Computed values

Crystal	System	Theory	Remark	Result
TiN (100), bare	reaction MoOF4 → MoOF3* + F* at a full inhibitor layer of acetylacetone (enol) (bound by Hacac → C5H7O2* + ½ H2; 3.4 per nm²), less one molecule per cell,, 1.78 nm² of surface per supercell	optB88-vdW//r²SCAN+rVV10	not checked against measurements	E_TS − E_IS, with the adsorbed state as initial state (IS) 0.10 eV
pristine monoclinic HfO2(001)	etch step *HfF2 + HF(g) → *HfF2-F + H (on 1 O) (HF splitting its H-F bond; once the site has reacted with 2 HF), periodic surface cell, 1.06 nm² in area	RPBE//r²SCAN+rVV10	not checked against measurements; a barrierless path may exist; a higher saddle may lie on the way; a lower path may exist; the saddle covers only a later part of the step; the saddle may be that of another motion; the surface is metastable, as it has a lower form	forward activation barrier starting from the adsorbed reactant 0.14 eV; transition-state energy relative to the separated reactants 0.08 eV
amorphous Ta2O5 surface with an OH density of 4.7 nm⁻²	reaction O-H* + Hf(OtBu)4 → O-Hf(OtBu)3* + tBuOH (Hf(OtBu)4 = tetrakis(tert-butoxo)hafnium), 1.27 nm² of surface per supercell	rev-vdW-DF2//r²SCAN+rVV10	r2SCAN+rVV10 missed its lab check on barriers; a higher saddle may lie on the way; a lower path may exist; crowded by its periodic images; one patch of a glass that a learned potential made; the slab has a lower form	E_TS − E_IS, with the adsorbed state as initial state (IS) 0.16 eV; transition-state energy relative to the separated reactants -1.86 eV
H-passivated Si(100)-2×1 with each dimer atom bonded to one H	reaction aniline → NHPh* + H* (by N-H scission, opening one of the surface's Si-Si bonds), 1.18 nm² of surface per supercell	rev-vdW-DF2//r²SCAN+rVV10	r2SCAN+rVV10 missed its lab check on barriers; the saddle covers only part of the step	E_TS − E_IS, with the adsorbed state as initial state (IS) 1.03 eV; transition-state energy relative to the separated reactants 0.65 eV
amorphous SiO2 with 4.1 OH per nm²	etch step (*O)SiF3 + H2(g) → *OH + SiHF3(g) (H2 breaking the last Si-O back bond; once the site has reacted with 2 HF), at the Si that starts bonded to F at 1.56, F at 1.57, F at 1.57 and O at 1.60 Å, whose 1.60 Å bond breaks, 1.45 nm² cell	rev-vdW-DF2//r²SCAN+rVV10	r2SCAN+rVV10 missed its lab check on barriers; one patch of a glass that a learned potential made; one site of one small amorphous model; the surface is metastable, as it has a lower form	E(TS) − E(adsorbed reactants) 2.31 eV; transition-state energy relative to the separated reactants 2.22 eV; reverse barrier from the adsorbed products 1.43 eV
(110) surface of tungsten carrying 0.9 O per nm² on the terrace	etch step *WO2 + *O → WO3(g) (the W is an adatom, and takes O from the terrace), periodic surface cell, 1.13 nm² in area	r²SCAN+rVV10	not checked against measurements; a higher saddle may lie on the way	barrier height 1.16 eV; reverse barrier from the adsorbed products 0.26 eV; max_(i<j) (E_j − E_i) along the reaction path, including desorption 7.45 eV
(111) surface of iridium carrying 5.9 Cl per nm² on the terrace	etch step *IrCl2 + *Cl → IrCl3(g) (the Ir is an adatom, and takes Cl from the terrace), periodic surface cell, 1.02 nm² in area	r²SCAN+rVV10	not checked against measurements	barrier height 0.31 eV; reverse barrier from the adsorbed products 0.53 eV
amorphous Si3N4 with surface densities of 4.3 NH2 and 4.3 NH per nm²	reaction C3H7Cl2Si* + H* → C3H8 + Cl2Si* at a full inhibitor layer of trichloro(propyl)silane (bound by Si(nPr)Cl3 + H* → SiC3H7Cl2* + HCl; 2.6 per nm²), 1.16 nm² of surface per supercell	r²SCAN+rVV10	this method missed its lab check on layers' densities and losses; its edge-sharing tetrahedra may be unusually reactive; one patch of a glass that a learned potential made; the slab has a lower form	barrier height 3.31 eV; energy change of reaction, with the products still adsorbed 0.54 eV; reaction energy after desorption of the gaseous product 0.63 eV; byproduct desorption energy, E_des 0.09 eV
amorphous Si2N2O (1.7 NH2/nm², 3.4 OH/nm², 3.4 NH/nm²)	reaction N-H* + Hf(NEtMe)4 → N-Hf(NEtMe)3* + HNEtMe (Hf(NEtMe)4 = tetrakis(ethylmethylamido)hafnium), 1.18 nm² of surface per supercell	optB88-vdW//r²SCAN+rVV10	r2SCAN+rVV10 missed its lab check on barriers; crowded by its periodic images; its edge-sharing tetrahedra may be unusually reactive; one patch of a glass that a learned potential made; the slab has a lower form	E_TS − E_IS, with the adsorbed state as initial state (IS) 0.40 eV; transition-state energy relative to the separated reactants -1.19 eV
otherwise H-covered Si(001)-2×1, with its top three layers of Ge	reaction Cl* + H* → HCl(g) (recombinative desorption) at the two atoms of one dimer (Ge-Cl and Ge-H), 2.36 nm² cell	r²SCAN+rVV10	this method missed its lab check on barriers	forward activation energy 1.81 eV; reverse barrier from the adsorbed products 0.02 eV; ΔE‡_overall, largest rise from any state to a subsequent one, desorption step included 2.10 eV
bare Pt(111)	reaction Mo(cht)(CO)3 → C10H7MoO3* + H* (by C-H scission; Mo(cht)(CO)3 = tricarbonyl(cycloheptatriene)molybdenum), 1.07 nm² cell	r²SCAN+rVV10	this method missed its lab check on barriers; a lower, reacted state exists; crowded by its periodic images; its electronic state is in doubt; the adsorbed molecule has a nearly broken bond	E_TS − E_IS, with the adsorbed state as initial state (IS) 1.17 eV
otherwise clean GaN(11-20) surface	reaction H* + H* → H2(g) (recombinative desorption) at two bonded surface atoms (Ga-H and N-H), slab model with a 1.14 nm² lateral cell	ωB97M-V//r²SCAN+rVV10	r2SCAN+rVV10 missed its lab check on barriers	forward activation energy 2.30 eV; reverse barrier from the adsorbed products 1.17 eV